compound  symmetry  method  result
BaMg<sub>5</sub>Zn<sub>2</sub>  Immm  r2SCAN meta-GGA  unscreened Drude plasma frequency ħω_p 5.03 eV; lowest of the three principal unscreened plasma energies 4.51 eV; first (lowest) plasmon energy 10.12 eV; Q<sub>LSP</sub> (−ε′/ε″) at 633 nm 0.79; solar absorptivity of the opaque material 28 %; visible light transmittance of a 10 nm film 26 %
Y3TeO7  Cmcm  r2SCAN meta-GGA  unscreened Drude plasma frequency ħω_p 1.38 eV; lowest of the three principal unscreened plasma energies 0.54 eV; first (lowest) plasmon energy 1.05 eV; onset of interband transitions 2.93 eV; optical transparency window width ΔE above the plasmon 1.87 eV; solar absorptivity of the opaque material 84 %
WCo  P63/mmc  r2SCAN meta-GGA  unscreened Drude plasma frequency ħω_p 2.16 eV; lowest of the three principal unscreened plasma energies 1.99 eV; first (lowest) plasmon energy 10.61 eV; solar absorptivity of the opaque material 38 %; visible light transmittance of a 10 nm film 14 %; spectral width of the indefinite-permittivity range 0.00 eV
La<sub>4</sub>Rh<sub>2</sub>Pd  I-42d  r2SCAN meta-GGA  unscreened Drude plasma frequency ħω_p 1.58 eV; lowest of the three principal unscreened plasma energies 1.53 eV; first (lowest) plasmon energy 10.63 eV; solar absorptivity of the opaque material 43 %; visible light transmittance of a 10 nm film 23 %; spectral width of the indefinite-permittivity range 0.00 eV
TiCu<sub>4</sub>Sn  F-43m  r2SCAN meta-GGA  unscreened Drude plasma frequency ħω_p 2.33 eV; first (lowest) plasmon energy 14.24 eV; Q<sub>LSP</sub> (−ε′/ε″) at 633 nm 0.48; solar absorptivity of the opaque material 37 %; visible light transmittance of a 10 nm film 16 %; mean imaginary dielectric constant ε₂ due to interband transitions at wavelengths of 800 to 2500 nm 37
Mg3Pt4Al  P4/mmm  r2SCAN meta-GGA  unscreened Drude plasma frequency ħω_p 6.10 eV; first (lowest) plasmon energy 18.08 eV; Q<sub>LSP</sub> (−ε′/ε″) at 633 nm 0.53; solar absorptivity of the opaque material 33 %; visible light transmittance of a 10 nm film 30 %; spectral width of the indefinite-permittivity range 0.00 eV
HfGeAs  P4/nmm  r2SCAN meta-GGA  unscreened Drude plasma frequency ħω_p 5.27 eV; lowest of the three principal unscreened plasma energies 2.68 eV; first (lowest) plasmon energy 19.06 eV; solar absorptivity of the opaque material 47 %; visible light transmittance of a 10 nm film 27 %; spectral width of the indefinite-permittivity range 0.00 eV
Y3Ru2  I4/mmm  r²SCAN+rVV10  unscreened Drude plasma frequency ħω_p 4.34 eV; lowest of the three principal unscreened plasma energies 4.08 eV; first (lowest) plasmon energy 11.77 eV; Q<sub>LSP</sub> (−ε′/ε″) at 633 nm 0.12; solar absorptivity of the opaque material 44 %; visible light transmittance of a 10 nm film 31 %
Ba<sub>2</sub>Au<sub>3</sub>GaSb<sub>4</sub>  P-4m2  r²SCAN+rVV10  unscreened Drude plasma frequency ħω_p 4.59 eV; lowest of the three principal unscreened plasma energies 1.34 eV; first (lowest) plasmon energy 11.36 eV; solar absorptivity of the opaque material 45 %; visible light transmittance of a 10 nm film 28 %; spectral width of the indefinite-permittivity range 0.00 eV
SrRh<sub>2</sub>Ga  R-3m  r2SCAN meta-GGA  unscreened Drude plasma frequency ħω_p 3.13 eV; lowest of the three principal unscreened plasma energies 3.04 eV; first (lowest) plasmon energy 11.93 eV; Q<sub>LSP</sub> (−ε′/ε″) at 633 nm 0.44; solar absorptivity of the opaque material 38 %; visible light transmittance of a 10 nm film 28 %
LaAg<sub>2</sub>Zn<sub>2</sub>  I4/mmm  r2SCAN meta-GGA  unscreened Drude plasma frequency ħω_p 5.26 eV; lowest of the three principal unscreened plasma energies 4.03 eV; first (lowest) plasmon energy 10.96 eV; Q<sub>LSP</sub> (−ε′/ε″) at 633 nm 0.76; solar absorptivity of the opaque material 28 %; visible light transmittance of a 10 nm film 32 %
BaSrCa<sub>2</sub>Au<sub>4</sub>  R-3m  r2SCAN meta-GGA  unscreened Drude plasma frequency ħω_p 3.82 eV; lowest of the three principal unscreened plasma energies 3.17 eV; first (lowest) plasmon energy 10.46 eV; Q<sub>LSP</sub> (−ε′/ε″) at 633 nm 0.97; solar absorptivity of the opaque material 40 %; visible light transmittance of a 10 nm film 61 %
Ta<sub>3</sub>Mo<sub>3</sub>N<sub>4</sub>  P4mm  r2SCAN meta-GGA  unscreened Drude plasma frequency ħω_p 4.95 eV; lowest of the three principal unscreened plasma energies 1.25 eV; first (lowest) plasmon energy 15.56 eV; solar absorptivity of the opaque material 43 %; visible light transmittance of a 10 nm film 25 %; spectral width of the indefinite-permittivity range 0.16 eV
Sr2Rh2Zn15  R-3m  r2SCAN meta-GGA  unscreened Drude plasma frequency ħω_p 3.81 eV; lowest of the three principal unscreened plasma energies 3.44 eV; first (lowest) plasmon energy 12.20 eV; Q<sub>LSP</sub> (−ε′/ε″) at 633 nm 0.59; solar absorptivity of the opaque material 29 %; visible light transmittance of a 10 nm film 23 %
Hf4Ru3Pd  Pmmm  r2SCAN meta-GGA  unscreened Drude plasma frequency ħω_p 4.64 eV; lowest of the three principal unscreened plasma energies 4.36 eV; first (lowest) plasmon energy 12.39 eV; solar absorptivity of the opaque material 45 %; visible light transmittance of a 10 nm film 29 %; spectral width of the indefinite-permittivity range 0.00 eV
CaRh<sub>4</sub>B  P6/mmm  r2SCAN meta-GGA  unscreened Drude plasma frequency ħω_p 4.12 eV; lowest of the three principal unscreened plasma energies 3.93 eV; Q<sub>LSP</sub> (−ε′/ε″) at 633 nm 0.43; solar absorptivity of the opaque material 34 %; visible light transmittance of a 10 nm film 20 %; spectral width of the indefinite-permittivity range 0.00 eV
Sc<sub>3</sub>IrB<sub>7</sub>  Cmcm  r2SCAN meta-GGA  unscreened Drude plasma frequency ħω_p 2.49 eV; lowest of the three principal unscreened plasma energies 2.12 eV; first (lowest) plasmon energy 20.33 eV; solar absorptivity of the opaque material 53 %; visible light transmittance of a 10 nm film 30 %; spectral width of the indefinite-permittivity range 0.00 eV
Pd<sub>5</sub>AgS  P4/mmm  r2SCAN meta-GGA  unscreened Drude plasma frequency ħω_p 4.23 eV; lowest of the three principal unscreened plasma energies 3.93 eV; Q<sub>LSP</sub> (−ε′/ε″) at 633 nm 0.28; solar absorptivity of the opaque material 38 %; visible light transmittance of a 10 nm film 26 %; spectral width of the indefinite-permittivity range 0.00 eV
CaIrGa  Imma  r2SCAN meta-GGA  unscreened Drude plasma frequency ħω_p 5.10 eV; lowest of the three principal unscreened plasma energies 3.73 eV; first (lowest) plasmon energy 14.20 eV; Q<sub>LSP</sub> (−ε′/ε″) at 633 nm 0.34; solar absorptivity of the opaque material 37 %; visible light transmittance of a 10 nm film 33 %
LaMgAg<sub>2</sub>  R-3m  r2SCAN meta-GGA  unscreened Drude plasma frequency ħω_p 4.87 eV; lowest of the three principal unscreened plasma energies 3.50 eV; first (lowest) plasmon energy 10.08 eV; Q<sub>LSP</sub> (−ε′/ε″) at 633 nm 0.51; solar absorptivity of the opaque material 39 %; visible light transmittance of a 10 nm film 37 %
NiIr<sub>2</sub>Pd  R-3m  r2SCAN meta-GGA  unscreened Drude plasma frequency ħω_p 7.22 eV; lowest of the three principal unscreened plasma energies 6.50 eV; Q<sub>LSP</sub> (−ε′/ε″) at 633 nm 1.0; solar absorptivity of the opaque material 20 %; visible light transmittance of a 10 nm film 16 %; spectral width of the indefinite-permittivity range 0.00 eV
AgCuF<sub>4</sub>  I4/mcm  r²SCAN+U  unscreened Drude plasma frequency ħω_p 1.33 eV; lowest of the three principal unscreened plasma energies 1.24 eV; first (lowest) plasmon energy 1.24 eV; optical transparency window width ΔE above the plasmon 0.00 eV; solar absorptivity of the opaque material 79 %; visible light transmittance of a 10 nm film 88 %
Ti5Ga11  P4mm  r2SCAN meta-GGA  unscreened Drude plasma frequency ħω_p 3.42 eV; lowest of the three principal unscreened plasma energies 1.84 eV; first (lowest) plasmon energy 15.35 eV; solar absorptivity of the opaque material 44 %; visible light transmittance of a 10 nm film 17 %; spectral width of the indefinite-permittivity range 0.00 eV
SrMgZnGa<sub>2</sub>  I-4m2  r2SCAN meta-GGA  unscreened Drude plasma frequency ħω_p 5.48 eV; lowest of the three principal unscreened plasma energies 4.97 eV; first (lowest) plasmon energy 12.16 eV; solar absorptivity of the opaque material 42 %; visible light transmittance of a 10 nm film 20 %; spectral width of the indefinite-permittivity range 0.00 eV